Calculated properties

We ran DFT-HSE06 on Cs2GeClBr5 (space group I4mm) and found that its ΔH_f is -1.32 eV/atom. When In3Ga4SbAs6 (space group Cm) is calculated with SevenNet-l3i5 (machine-learned potential), the ΔH_f is -0.26 eV/atom. We ran r2SCAN+D3(BJ) on Hg3Sb2AsP3 (space group P31m) and found that its ΔH_f is 0.12 eV/atom. We ran DFT-PBEsol on Rb2NbF4 (space group I4/mmm) and found that its ΔH_f is -2.25 eV/atom. When ScAl2In3Se6 (space group Cm) is calculated with MACE-MPA-0 (machine-learned potential), the ΔH_f is -0.79 eV/atom. When CaBePH (space group P3m1) is calculated with DFT (LDA) (remark: doubtful: it includes the strain energy of another functional's geometry), the ΔH_f is -0.88 eV/atom. We ran optB88-vdW on Co2Ni2GeSi (space group P4mm) (remark: doubtful: it includes the strain energy of another functional's geometry) and found that its ΔH_f is -0.22 eV/atom. When W2P3 (space group P-6m2) is calculated with MACE-MPA-0 (machine-learned potential), the ΔH_f is -0.32 eV/atom. When Pd2Ni3In3 (space group P-62m) is calculated with PET-OMat-S (machine-learned potential), the ΔH_f is -0.14 eV/atom. We ran SOGGA on HgCd4STe4 (space group R3m) and found that its ΔH_f is -0.31 eV/atom. When MgZn3S3Se (space group Cm) is calculated with PET-OMAD-S (machine-learned potential), the ΔH_f is -0.92 eV/atom. We ran LAK on ScPS (space group P4/nmm) (remark: doubtful: it includes the strain energy of another functional's geometry) and found that its ΔH_f is -1.45 eV/atom. We ran DFT (LDA) on ZrGe2O6 (space group P-31m) and found that its ΔH_f is -2.59 eV/atom. When CoSn4 (space group Ccce) is calculated with MACE-MPA-0 (machine-learned potential), the ΔH_f is -0.05 eV/atom. We ran vdW-DF3-opt1 on Pd6CuAu2Zn3 (space group Cmmm) and found that its ΔH_f is -0.37 eV/atom. When MoAs2 (space group C2/m) (initial structure: C2/m) is calculated with DFT (LDA) (remark: doubtful: it includes the strain energy of another functional's geometry), the ΔH_f is -0.31 eV/atom. When RuB2 (space group Pmmn) is calculated with DFT-HSE06, the ΔH_f is -0.39 eV/atom. When Ca4Pd (space group Pm-3m) is calculated with DFT (LDA), the ΔH_f is -0.29 eV/atom. When Ni3Si2 (space group R-3m) is calculated with MACE-MPA-0 (machine-learned potential), the ΔH_f is -0.46 eV/atom. Experiment gives Ni3Si2 (Cmc21) a formation enthalpy of -55.5 kcal/mol (298 K). We ran SCAN on BaGa3Si (space group I4mm) and found that its ΔH_f is -0.40 eV/atom. When Ba2SrO3 (space group Immm) is calculated with MACE-MPA-0+D3(BJ) (machine-learned potential), the ΔH_f is -2.79 eV/atom. When MgLa2Al (space group P4/mmm) is calculated with DFT-HSE06, the ΔH_f is -0.31 eV/atom. We ran RPA@r2SCAN on LiHTe (space group Ama2) and found that its ΔH_f is -0.50 eV/atom. We ran DFT (LDA) on Co3NiRu4 (space group Im-3m) and found that its ΔH_f is 0.35 eV/atom. When RbMg4Sb3 (space group P4/mmm) is calculated with vdW-DF2, the ΔH_f is -0.55 eV/atom. When TiV2Mo9 (space group Immm) is calculated with DFT-r2SCAN, the ΔH_f is -0.11 eV/atom. We ran DFT-PBEsol on ZnInGaS3Te (space group P1) and found that its ΔH_f is -0.59 eV/atom. When ordered Ba0.25Ca0.75O (space group P4/mmm) is calculated with DFT-PBEsol, the ΔH_f is -2.81 eV/atom. We ran AM05 on RuPt5 (space group C2/m) (remark: doubtful: it includes the strain energy of another functional's geometry) and found that its ΔH_f is 0.02 eV/atom. We ran r2SCAN+SOC on Ta3MoGa2C2 (space group P3m1) and found that its ΔH_f is -0.49 eV/atom. We ran mBEEF on TaAu2Cu (space group P4/mmm) and found that its ΔH_f is -0.12 eV/atom. We ran DFT (LDA) on PbMg2S2Se (space group Cmc2_1) (remark: doubtful: it includes the strain energy of another functional's geometry) and found that its ΔH_f is -1.07 eV/atom.